First-principles data

When Al4P3Bi (space group Amm2) is calculated with PET-OMAD-S (machine-learned potential), the volume is 22.8 Å³ per atom.
We ran MACE-MPA-0 (machine-learned potential) on V2HfSi (space group Fm-3m) (+1% [001] uniaxial strain) and found that its energy relative to the unstrained cell is 0.201 meV/atom and its uniaxial stress, positive in tension is 0.416 GPa.